{"formula": "lanthanum silver selenide La2AgSe", "sg": "Cmcm", "xc": "r2SCAN+rVV10", "plasma frequency ωp [eV]": 2.86, "root mean square (RMS) electron velocity on the Fermi surface [×10⁵ m/s]": 3.80, "ρλ [×10⁻¹⁶ Ω m²]": 24.0, "minimum plasma frequency [eV]": 1.53, "ħω_p (max) [eV]": 3.52, "electrical resistivity times electron mean free path (ρ·λ) for transport along the best axis [×10⁻¹⁶ Ω m²]": 16.8}
{"formula": "Sm-Au-Sn compound SmAuSn", "sg": "P63mc", "xc": "r2SCAN", "plasma frequency ωp [eV]": 1.47, "root mean square (RMS) electron velocity on the Fermi surface [×10⁵ m/s]": 3.59, "ρλ [×10⁻¹⁶ Ω m²]": 125, "minimum plasma frequency [eV]": 0.97, "ħω_p (max) [eV]": 1.67, "electrical resistivity times electron mean free path (ρ·λ) for transport along the best axis [×10⁻¹⁶ Ω m²]": 111}
{"formula": "Y-Mg-Pd-In compound Y3Mg2Pd3In", "sg": "Amm2", "xc": "r2SCAN", "plasma frequency ωp [eV]": 3.44, "root mean square (RMS) electron velocity on the Fermi surface [×10⁵ m/s]": 3.86, "ρλ [×10⁻¹⁶ Ω m²]": 17.7, "minimum plasma frequency [eV]": 2.41, "ħω_p (max) [eV]": 4.79, "electrical resistivity times electron mean free path (ρ·λ) for transport along the best axis [×10⁻¹⁶ Ω m²]": 9.84}
{"formula": "Ag-In-Ga compound AgInGa4", "sg": "C2/m", "xc": "r2SCAN", "plasma frequency ωp [eV]": 6.28, "root mean square (RMS) electron velocity on the Fermi surface [×10⁵ m/s]": 9.25, "ρλ [×10⁻¹⁶ Ω m²]": 12.3, "minimum plasma frequency [eV]": 5.27, "ħω_p (max) [eV]": 7.43, "electrical resistivity times electron mean free path (ρ·λ) for transport along the best axis [×10⁻¹⁶ Ω m²]": 9.38}
{"formula": "Ti-Pd-Au compound TiPd6Au2", "sg": "C2/m", "xc": "r2SCAN", "plasma frequency ωp [eV]": 3.52, "root mean square (RMS) electron velocity on the Fermi surface [×10⁵ m/s]": 4.29, "ρλ [×10⁻¹⁶ Ω m²]": 18.5, "minimum plasma frequency [eV]": 2.91, "ħω_p (max) [eV]": 4.31, "electrical resistivity times electron mean free path (ρ·λ) for transport along the best axis [×10⁻¹⁶ Ω m²]": 13.5}
{"formula": "ordered BaSn1.5Ge0.5", "sg": "Pmm2", "xc": "r2SCAN", "plasma frequency ωp [eV]": 3.88, "root mean square (RMS) electron velocity on the Fermi surface [×10⁵ m/s]": 6.80, "ρλ [×10⁻¹⁶ Ω m²]": 23.0, "minimum plasma frequency [eV]": 3.01, "ħω_p (max) [eV]": 4.29, "electrical resistivity times electron mean free path (ρ·λ) for transport along the best axis [×10⁻¹⁶ Ω m²]": 19.2}
{"formula": "Sr-Au-Al compound Sr3Au3Al", "sg": "C2/m", "xc": "r2SCAN", "plasma frequency ωp [eV]": 2.94, "root mean square (RMS) electron velocity on the Fermi surface [×10⁵ m/s]": 3.85, "ρλ [×10⁻¹⁶ Ω m²]": 24.5, "minimum plasma frequency [eV]": 1.91, "ħω_p (max) [eV]": 3.53, "electrical resistivity times electron mean free path (ρ·λ) for transport along the best axis [×10⁻¹⁶ Ω m²]": 17.2}
{"formula": "gallium tin sulfide GaSnS3", "sg": "P21", "xc": "r2SCAN+rVV10", "plasma frequency ωp [eV]": 1.94, "root mean square (RMS) electron velocity on the Fermi surface [×10⁵ m/s]": 4.14, "ρλ [×10⁻¹⁶ Ω m²]": 54.7, "minimum plasma frequency [eV]": 0.68, "ħω_p (max) [eV]": 2.63, "electrical resistivity times electron mean free path (ρ·λ) for transport along the best axis [×10⁻¹⁶ Ω m²]": 28.8}
{"formula": "nickel hydride Ni2H", "sg": "P-3m1", "xc": "r2SCAN", "plasma frequency ωp [eV]": 4.64, "root mean square (RMS) electron velocity on the Fermi surface [×10⁵ m/s]": 2.28, "ρλ [×10⁻¹⁶ Ω m²]": 6.20, "minimum plasma frequency [eV]": 4.13, "ħω_p (max) [eV]": 4.88, "electrical resistivity times electron mean free path (ρ·λ) for transport along the best axis [×10⁻¹⁶ Ω m²]": 5.18}
{"formula": "Mg3Rh4Si", "sg": "R-3m", "xc": "r2SCAN", "plasma frequency ωp [eV]": 5.49, "root mean square (RMS) electron velocity on the Fermi surface [×10⁵ m/s]": 7.38, "ρλ [×10⁻¹⁶ Ω m²]": 12.4, "minimum plasma frequency [eV]": 5.30, "ħω_p (max) [eV]": 5.58, "electrical resistivity times electron mean free path (ρ·λ) for transport along the best axis [×10⁻¹⁶ Ω m²]": 12.0}
{"formula": "TiVGa2", "sg": "P4/mmm", "xc": "r2SCAN", "plasma frequency ωp [eV]": 3.73, "root mean square (RMS) electron velocity on the Fermi surface [×10⁵ m/s]": 4.21, "ρλ [×10⁻¹⁶ Ω m²]": 16.2, "minimum plasma frequency [eV]": 3.47, "ħω_p (max) [eV]": 4.22, "electrical resistivity times electron mean free path (ρ·λ) for transport along the best axis [×10⁻¹⁶ Ω m²]": 13.9}
{"formula": "As1 Ge2 S3 Sc6", "sg": "C2/m", "xc": "r2SCAN", "plasma frequency ωp [eV]": 3.34, "root mean square (RMS) electron velocity on the Fermi surface [×10⁵ m/s]": 6.32, "ρλ [×10⁻¹⁶ Ω m²]": 28.8, "minimum plasma frequency [eV]": 3.10, "ħω_p (max) [eV]": 3.47, "electrical resistivity times electron mean free path (ρ·λ) for transport along the best axis [×10⁻¹⁶ Ω m²]": 26.0}